{"formula": "gas-phase reaction HfI4 + Si(OH)(NH2)3 → Hf(OSi(NH2)3)I3 + HI", "case": "second reactant: a molecular model of a silanol on nitride; surface modeled: silicon nitride", "xc": "r2SCAN-D4//ωB97X-D3(BJ)", "remark": "not checked against measurements; the new group bends back onto the metal, which a surface may not allow", "ΔrH(298 K) [kJ/mol]": -58.8}
{"formula": "gas-phase reaction Al(iPr-amd)(CH3)2 → Al(CH3CH(CH3)NC(CH3)NCHCH3)(CH3)2 + CH3", "case": "iPr-amd: N,N'-diisopropylacetamidinate", "xc": "rev-vdW-DF2//PBE0-D3(BJ)", "remark": "not checked against measurements", "ΔrH(298 K) [kJ/mol]": 301.0}